Simulation summary

1. ordered Al₀.₅Ga₀.₅Cl₃, lead incorporated on the gallium sublattice in a sheet, on 1 of 4 sublattice sites: DFT (PBE) ionization potential (IP) 6.81 eV